DFT results

At the DFT-PBEsol level, a (110)-cut slab of Nb4 Rh1 Ta3 (~9 Å thick) shows a density of electronic states g(E) within roughly 0.2 eV on either side of the Fermi level of 1.192 states/eV per atom.

At the TASK level, the Al3 Pd1 Rh2 Zr3(10-10) surface in P-62m, No. 189 (18.5-Å-thick slab) shows a density of electronic states g(E) within roughly 0.2 eV on either side of the Fermi level of 0.510 states/eV per atom.

At the HSE06+D3(BJ) level, a freestanding sheet of Ca1 S5 Sn2 in Pmmn, No. 59 (2 layers thick) shows an electron affinity χ of 4.68 eV.

According to DFT-r2SCAN, a neutral gallium interstitial in ordered In0.75Ga0.25N in I-42m, No. 121 (supercell size: 32 atoms) has a largest displacement magnitude among host-lattice atoms of 0.781 Å.

At the optB88-vdW level, Ge1 La1 Ta1 in P4/nmm, No. 129 (remark: doubtful: it includes the strain energy of another functional's geometry) shows a ΔEf of -0.49 eV/atom.

According to r2SCAN+SOC, aluminum replacing silicon in Co2 Hf1 Si2 in I4/mmm, No. 139 (1/10 substitution) has a density of electronic states g(E) within roughly 0.4 eV on either side of the Fermi level of 0.472 states/eV per atom.

At the PET-OMAD-S (machine-learned potential) level, CdHgSSe in Pmn21 shows a V/N of 26.7 Å3/atom.

According to DFT-PBEsol, the A15 chromium metal(111) surface (4.2-Å-thick slab) (remark: doubtful) has a workfunction of 3.85 eV. When Cr (Im-3m) is measured, the work function is 4.5 eV (in vacuum).

At the vdW-DF2 level, Fe1 Ru2 Ta1 in Fm-3m, No. 225 shows a net magnetization of 1.14 μ_B/atom.

At the PET-OMAD-S (machine-learned potential) level, ordered TiTa0.5Nb0.5RuAl5 in I4/mmm, No. 139 shows a ΔEf of -0.32 eV/atom.

According to DFT-PBEsol, a (001)-cut slab of Co3 Ni2 Pt1 (about 10 Å thick, with ruthenium in place of the outermost cobalt) has a workfunction of 5.00 eV.

At the DFT-PBEsol level, Nb substituting for Si in chalcopyrite MgSiP2 in I-42d (1 in 10) shows a substitution energy of 1.18 eV.